{"compound": "BeCd4SeS4", "space_group": "P1", "method": "PET-OMAD-S+D3(BJ) (machine-learned potential)", "Hill-averaged shear modulus GH [GPa]": 21.60, "Young's modulus E in the Hill approximation [GPa]": 58.61, "highest zone-center phonon frequency of the computed cell [cm⁻¹]": 535.0, "energy relative to the composition-weighted average of BeCd4Se5 and BeCd4S5 in their I-4 forms [meV atom⁻¹]": 2.022, "Poisson's ratio (Hill)": 0.356, "polycrystalline longitudinal sound velocity [km s⁻¹]": 4.393}